Computed values

octafluorocyclobutane adsorbed on hydroxylated β-Ga2O3(010), with 5.8 terminal OH and 5.8 bridging OH per nm², coverage 0.73 per nm², intact | r²SCAN+rVV10 (remark: not checked against measurements) | binding energy to the surface (negative if bound): -0.59 eV
hydroxylated α-Al<sub>2</sub>O<sub>3</sub>(0001) with 5.1 terminal OH and 5.1 bridging OH per nm², reaction O-H* + SiH(NMe2)3 → O-SiH(NMe2)2* + HNMe2 (first ligand exchange), lateral cell area of 1.37 nm² | r²SCAN+rVV10 | d_Si-O (new bond, final state): 1.62 Å